Compound, Functional, Valence band offset (NaSbO3 relative to AgSbO3) [eV], Calculated band gap of NaSbO3 [eV], Calculated band gap of AgSbO3 [eV]
"NaSbO3/AgSbO3 heterojunction, coherently strained to (001)-oriented SrTiO3", a dielectric-dependent hybrid with spin–orbit coupling, -1.40, 3.31, 0.999